DFT results

| Formula | Symmetry | System | Functional | Remark | Result |
|---|---|---|---|---|---|
| the gas-phase dissociative ionization e⁻ + SnMe2Et → SnMe2 + C2H5⁺ + 2 e⁻ | - | - | CCSD(T)//ωB97X-D3(BJ) | not checked against measurements | minimum energy thermochemically required for the reaction at 0 K 9.58 eV |
| α-cristobalite SiO2(101) with 4.9 single silanols per nm² | - | band of the Si-O stretch of OH bonded to Hf and Si (mixed with the motion of the slab's own bonds; one mode per cell) at the reacting site after the step O-H* + HfCl4 → O-HfCl3* + HCl, 1.6 nm² cell | rev-vdW-DF2 | not checked against measurements; the product may have lower forms; less sure, as it couples to atoms that were held | per-cell infrared absorption intensity for light polarized normal to the surface 35 km/mol |
| cubic Rh | #225 | substitutional Pt (Rh site) at the 1/2⟨110⟩ dislocation of 60° character, b = 1/2⟨110⟩, ξ ∥ ⟨110⟩, (111) glide plane, defect repeated periodically every 8.0 Å along the line | GGA-PBEsol | the same calculation in r2SCAN missed its lab check in other metals | defect–dislocation interaction energy, with attraction counted as positive 0.13 eV |
| bare Ru(0001) | - | reaction Hf(OtBu)4 → Hf(OtBu)3* + OtBu* (Hf(OtBu)4 = tetrakis(tert-butoxo)hafnium) at a full inhibitor layer of pyridine (bound by pyridine → pyridine*; 2.5 per nm²), less one molecule per cell,, 1.57 nm² cell | rev-vdW-DF2//r2SCAN+rVV10 | not checked against measurements | energy of the adsorbed products relative to the separated reactants -0.63 eV |